wurtzite AlN with Sc on 25% of the cation sites, (0001) film at 0% biaxial strain, one quasi-random Al36Sc12N48 cell, lowest unconstrained path found for polarization reversal in 48 formula units / HSE06 on r2SCAN+rVV10 geometries (remark: not checked against measurements) / polarisation switching barrier 73.9 meV per formula unit
lutetium monosilicide (Cmcm), Si excess of 0.2 at.% / PBEsol + dilute-defect thermodynamics (remark: the same calculation in r2SCAN missed its lab check on diffusion in compounds) / effective diffusion activation energy along [100] at 300 °C, Lu vacancy mechanism, sum of formation and migration energies 3.24 eV / Arrhenius activation energy of D_a for the Lu antisite-vacancy pair at 300 °C, including defect formation and migration 12.75 eV / E_a,eff(Lu_i, ∥a, 300 °C), formation plus migration 8.59 eV / E_a,eff(Si_i, ∥a, 300 °C), formation plus migration 3.33 eV
the gas-phase reaction Si(OCH3)3(CH2CH2CH3) + Si(OH)2(OSiH3)2 → Si(OCH3)2(CH2CH2CH3)(OSi(OH)(OSiH3)2) + CH3OH, second reactant: a molecular model of a geminal silanol; surface modeled: silica / PBE0-D3(BJ)//ωB97X-D3(BJ) (remark: not checked against measurements) / 298 K activation enthalpy for the singlet channel measured from the separated-reactant asymptote 52.1 kJ mol⁻¹
BHOCH(CH₂N(CH₃)₂)(CH₃) surface species on copper (111) / RPBE//rev-vdW-DF2 (remark: the same calculation in rev-vdW-DF2 missed its lab check) / formation energy with gas-phase BH₃, H₂O, CH₄, NH₃ and H₂ molecules as reference 5.06 eV